DFT results

## LiPVO4F (P-1), molybdenum dopant on a vanadium site (site 1 of 2), 25% Mo substitution
r2SCAN meta-GGA results
net spin moment of the cell: 9 μB

## Ga5Al2Sb7 (P1), lead dopant on a gallium site (site 1 of 3), 1/10 substitution
DFT (PBEsol) results
substitution energy: 1.12 eV

## Bi2S3 (P-1), neutral S vacancy (5-fold site), 30-atom cell, S-rich
r2SCAN meta-GGA results
defect formation energy: 2.12 eV

## PtCu4Ni2 (P-1)
HSE06 hybrid DFT results
remark: doubtful: it includes the strain energy of another functional's geometry
energy of mixing from PtNi6 and PtCu6 in the R-3 structure: 135.3 meV/atom

## TaCo2Al (Fm-3m), gold dopant on a cobalt site, 1/16 substitution
DFT-LDA results
density of states within about 0.4 eV of the Fermi level: 0.807 states/eV per atom
spin polarisation near the Fermi level: -11.84 %
net spin moment of the cell: 11.08 μB
largest spin moment on one atom: 0.791 μB

## Y2Ga3Al3 (Pmmm), neutral aluminum-on-yttrium antisite defect, 32-atom host supercell
r2SCAN meta-GGA results
density of states within about 0.4 eV of the Fermi level: 0.366 states/eV per atom

## AgCu2GaS4 (Pmn21), neutral silver-on-gallium antisite defect, 32-atom cell, chemical potentials of the pure elements
PET-MAD-S 1.6 (machine-learned potential) results
defect formation energy: 2.58 eV

## Ca4Mg (I4/m), neutral vacant calcium site, 25-atom cell, Ca-rich growth conditions
SG4 results
remark: doubtful: it includes the strain energy of another functional's geometry
defect formation energy: 1.15 eV